{"compound": "HfSnO4", "space_group": "Cmmm", "system": "at 8 GPa", "method": "r²SCAN+rVV10", "remark": "doubtful: it includes the strain energy of another functional's geometry", "enthalpy with the I41/a phase taken as zero [meV atom⁻¹]": -4.100}